α-Al2O3 [R-3c] by r²SCAN => static relative permittivity 9.9; vs experiment: static permittivity = 9.5 (α, corundum, at 1 MHz)
trigonal GaGeO$_3$ [P$\bar{3}$1m] by r²SCAN => computed bandgap 3.06 eV
monoclinic IrP$_2$ [C2/c] by r²SCAN => rigidity modulus 142 GPa, Young's modulus E 346 GPa
orthorhombic ScZrSb$_2$ [Pmma], spin-orbit: if heavy by the Boltzmann equation for a metal (on r2SCAN's electron-phonon coupling, with PBEsol's spin-orbit correction) => r2SCAN electron-phonon resistivity at 300 K, SOC-corrected where applicable 29.33 micro-ohm cm, phonon-limited resistivity along the most conductive direction at 300 K 20.39 micro-ohm cm, ratio of the resistivity along the least conductive direction to that along the most conductive 1.98, electronic mean free path ℓ at T = 300 K from r²SCAN, with any spin–orbit coupling correction included 8.4 nm, r2SCAN Drude scattering time τ of electrons at 300 K, including any SOC correction 16.5 fs, r2SCAN square-wire resistivity ρ (w = 8 nm, T = 300 K, any SOC correction included) 35.2 micro-ohm cm
hexagonal LiSrAsO$_4$ [P6$_3$] by r²SCAN => rigidity modulus 39 GPa, Young's modulus E 98 GPa
trigonal La$_4$InAl$_3$N$_8$ [P3$_1$21] by HSE06, of the electrons alone, at long wavelengths => refractive index (RI) 2.450, birefringence 0.030
tetragonal Al$_{17}$P$_6$ [P$\bar{4}$m2], spin-orbit: if heavy by r²SCAN => phonon-limited resistivity at 300 K along the most conductive direction (r2SCAN, with any spin-orbit correction) 15.69 micro-ohm cm, maximum-to-minimum directional resistivity ratio from r2SCAN with any spin-orbit coupling correction 3062.54, ρ$_{ph}$(77 K) from Ziman's formula (r2SCAN, with any SOC correction) 2.71 micro-ohm cm, temperature coefficient of the phonon-limited resistivity at 300 K (r2SCAN, with any spin-orbit correction) 0.389 % per K, r2SCAN Drude scattering time τ of electrons at 300 K, including any SOC correction 10.0 fs, r2SCAN plasma energy including any spin-orbit correction 4.55 eV
ZrNb8 [P-31m] by r²SCAN => cell volume per atom 18.5 A^3/atom
hexagonal TlS [P6$_3$/mmc] by r2SCAN+rVV10 => mass density 7.04 g cm⁻³, ΔE vs. competing phases 129 meV/atom, E$_{coh}$ 2.92 eV per atom, density of states at the Fermi level 0.01 per eV per atom; vs experiment: TlS (tetragonal, I4/mcm): density = 7.61 g/cm³
tetragonal Tl$_2$GaAlTe$_4$ [I$\bar{4}$2m] by r2SCAN+rVV10 => K$_0$ 29 GPa
Y$_2$Zr$_2$O$_7$ pyrochlore by HSE => computed bandgap 4.41 eV
rhombohedral NaGe$_3$O [R$\bar{3}$m] by r2SCAN+rVV10 => rigidity modulus 43 GPa, Young's modulus E 107 GPa
WB6O12 [R-3] by r²SCAN => K$_0$ 48 GPa
orthorhombic Sr$_2$Te$_5$Br$_2$ [Cmcm] by rev-vdW-DF2 => mass density 5.64 g cm⁻³, ΔE vs. competing phases 51 meV/atom, density of states at the Fermi level 0.26 per eV per atom
orthorhombic Sc$_3$Se$_4$ [Cmmm] by phonons alone in r2SCAN, at 300 K => electronic mean free path ℓ at T = 300 K from r²SCAN, with any spin–orbit coupling correction included 9.2 nm, r2SCAN electron-phonon resistivity at 300 K, SOC-corrected where applicable 28.57 micro-ohm cm
tetragonal ZnSnN$_2$ [P$\bar{4}$m2], temperature: 300 by r2SCAN+rVV10 => r2SCAN Boltzmann-transport lattice thermal conductivity κ$_l$ along the best-conducting direction at 300 K 70.48 W/(m·K), r2SCAN-BTE orientationally averaged lattice thermal conductivity at 300 K in the isotopically pure limit 80.02 W/(m·K), fractional four-phonon contribution to the inverse lifetime of heat-carrying phonons at 300 K from Boltzmann transport theory at the r2SCAN level 5.7 %, phonon mean free path at which the normalized cumulative κ$_L$ reaches 0.5 (BTE with r2SCAN, T = 300 K) 169.4 nm, lattice thermal conductivity along the a axis at 300 K from the Boltzmann transport equation with r2SCAN 70.48 W/(m·K), κ$_L$ along b at 300 K (r2SCAN, phonon BTE) 70.48 W/(m·K)
monoclinic MgZn$_3$Sb$_4$ [P2$_1$], temperature: 600, bands: hse06, carriers: holes, doping: 19 by strained cells' levels (r2SCAN, without spin-orbit coupling) => hole deformation potential Ξ$_h$ 1.6 eV
cubic Zn$_4$B$_6$O$_{13}$ [I$\bar{4}$3m] by r²SCAN => mass density 4.27 g cm⁻³, ΔE vs. competing phases -39 meV/atom, E$_{coh}$ 5.78 eV per atom
orthorhombic CaLa$_3$Rh$_4$O$_{14}$ [Pmna] by r²SCAN (remark: the magnetic order is undecided) => magnetization M 0.00 μB per atom
rhombohedral Sc$_2$ZrTiN$_4$ [R$\bar{3}$m] by r²SCAN => K$_0$ 242 GPa
Ca3YO4 [I4/mmm], wavelength: 633, thickness: 10 by PBEsol, from the optical spectrum => plasma frequency of the conduction electrons 4.18 eV
monoclinic TiCu$_3$Au [Cm] by LDA => cell volume per atom 12.9 A^3/atom
tetragonal Ba$_7$Cd$_2$Zn$_4$Hf$_4$O$_{21}$ [I$\bar{4}$m2], temperature: 300 by r²SCAN => κ$_{lat}$ along the highest-conductivity axis (T = 300 K, r²SCAN) 1.50 W/(m·K), r2SCAN-BTE orientationally averaged lattice thermal conductivity at 300 K in the isotopically pure limit 1.47 W/(m·K), fractional four-phonon contribution to the inverse lifetime of heat-carrying phonons at 300 K from Boltzmann transport theory at the r2SCAN level 9.5 %, phonon mean free path at which the normalized cumulative κ$_L$ reaches 0.5 (BTE with r2SCAN, T = 300 K) 46.8 nm, lattice thermal conductivity along the a axis at 300 K from the Boltzmann transport equation with r2SCAN 1.50 W/(m·K), κ$_L$ along b at 300 K (r2SCAN, phonon BTE) 1.50 W/(m·K)
LiMoO2 [P-1] by HSE => cell volume per atom 9.1 A^3/atom
delafossite CuAlO$_2$ [R$\bar{3}$m], temperature: 300 by Boltzmann equation in r2SCAN => r2SCAN Boltzmann-equation mean phonon linewidth relative to frequency at 300 K 1.80 %, coherence fraction κ$_C$/(κ$_P$ + κ$_C$) at 300 K from r2SCAN BTE calculations 0.24 %
cubic Be$_3$As$_2$ [Ia$\bar{3}$] by r²SCAN => magnetization M 0.00 μB per atom
CuPd3O4 [Pmna] by r2SCAN+U, harmonic => softest zone-centre optic mode frequency (r²SCAN+U, negative when imaginary) 98 1/cm, r2SCAN+U maximum zone-center phonon frequency without the nonanalytic correction 647 1/cm, lowest phonon frequency at cell-doubling wave vectors (r2SCAN+U, negative if imaginary) 41 1/cm, frequency of the most unstable phonon mode from r²SCAN+U (negative, or 0 if all modes are stable) 0 1/cm, maximum phonon frequency (r2SCAN+U) 647 1/cm, average phonon frequency (r2SCAN+U) 353 1/cm
Ca5VO6 [C2/m] by r2SCAN+U => computed minimum direct energy gap 2.41 eV
trigonal Ca$_2$(O$_2$)Cl$_2$ [P$\bar{3}$m1] by the Bethe-Salpeter equation for an X-ray absorption spectrum (on r2SCAN's bands) => O K-edge XANES first-peak cross section (BSE) 5.29 Mb
tetragonal ScZr$_4$N$_4$ [I4/m] by r2SCAN with the coupling to phonons => Sommerfeld constant from r2SCAN with any spin-orbit coupling correction included 14.67 mJ/(mol K²)
tetragonal Zn$_2$HfSe$_4$ [I$\bar{4}$] by r2SCAN+rVV10 => mass density 5.81 g cm⁻³, ΔE vs. competing phases 201 meV/atom, E$_{coh}$ 3.91 eV per atom
rutile GeO2 [P42/mnm] by G0W0 with spin-orbit coupling => computed bandgap 4.40 eV; vs experiment: band gap = 4.68 eV (rutile)